DFT results

TcGa₃₁Sb₈As₂₄ (R3m)
functional: r²SCANh
energy of formation: -0.37 eV/atom

Cs₃Cu₄Hg(SO₄)₈ (P1)
functional: r²SCAN+U
energy of formation: -1.41 eV/atom

FeAlO4 (P21/c)
functional: r2SCAN
energy of formation: -2.03 eV/atom

YCu₆Si₂ (P4/mmm)
functional: r2SCAN
energy of formation: -0.31 eV/atom

Ra₂Nb₂O₇ (Cmcm)
functional: HSE06
energy of formation: -2.90 eV/atom

MoBe₈Ge₄Si₃P₁₆ (I-4)
functional: r2SCAN
energy of formation: -0.33 eV/atom

ordered Zr₀.₇₅Ti₀.₂₅O₂ (P-1)
functional: HSE06
energy of formation: -3.47 eV/atom

NdIrSi₃ (I4mm)
functional: r2SCAN
energy of formation: -0.86 eV/atom

YAl3N4 (Cm)
functional: LDA
energy of formation: -1.52 eV/atom

Ba₃Sc₂O₅Se (P4/mmm)
functional: r2SCAN
energy of formation: -3.26 eV/atom

Ho₃ZrN₄ (Cmmm)
functional: r2SCAN
energy of formation: -2.03 eV/atom

Y₂SiTe (I4₁/amd)
functional: r²SCAN+rVV10
energy of formation: -1.26 eV/atom